Computed values

NbTa$_2$Ge$_3$Si$_3$ [C2], +1.5% uniaxial strain along [100] by PET-OMat-S (machine-learned potential) → volume 15.7 Å³/atom
ReTi$_3$S$_8$ [P$\bar{6}$m2] by WC → largest spin moment on one atom 0.001 μB